Computed values

At the ωB97M-V/SMD//B3LYP-D4 level, attack by H₃PO₄(aq) on the SiON model cluster Si(OSiH₃)₂(NH₂)-OSiH₃ with rupture of the Si–O bond (3 further explicit waters, etchant at 1 mol/L, associative path) (remark: this method missed its lab check) shows a Gibbs energy of the intermediate relative to the separated reactants (adduct, 25 °C) of -21.3 kJ/mol.

At the PBE0-D3(BJ)/SMD//B3LYP-D4 level, Ge–Si bond oxidation by peracetic acid in water (Ge(GeH₃)(SiH₃)(OH)–SiH₃ cluster model of SiGe) (3 further explicit waters, etchant at 1 mol/L, multistep oxidation) (remark: this method missed its lab check) shows a Gibbs energy of the intermediate relative to the separated reactants (with the bond whole, 25 °C) of 54.2 kJ/mol and a Gibbs energy of the second transition state relative to the separated reactants (Ge-O forms, Ge-Si breaks and O-O breaks, 25 °C) of 59.6 kJ/mol.

According to LC-ωPBE-D3(BJ)/SMD//B3LYP-D4, the reaction in which Br₂ in water oxidizes the gallium–arsenic bond of the GaAs model cluster GaCl₂(H₂O)-AsH₂ (3 further explicit waters, etchant at 1 mol/L, multistep oxidation) (remark: this method missed its lab check; includes the metal's uptake of water; the metal may hold too few waters) has a Gibbs energy of the intermediate relative to the separated reactants (with the bond whole and no new group other than water on the metal after the oxidant has split, 25 °C) of -166.5 kJ/mol.

According to ωB97M-V/SMD//B3LYP-D4, the aqueous oxidation of the Si-Si bond of Si(OSiH3)(SiH3)(OH)-SiH3 (a cluster model of silicon with oxygen) by peracetic acid (3 further explicit waters, etchant at 1 mol/L, multistep oxidation) (remark: this method missed its lab check) has a Gibbs energy of the intermediate relative to the separated reactants (adduct, 25 °C) of 60.8 kJ/mol and a Gibbs energy of the second transition state relative to the separated reactants (Si-O forms, Si-Si breaks and O-O breaks, 25 °C) of 79.8 kJ/mol.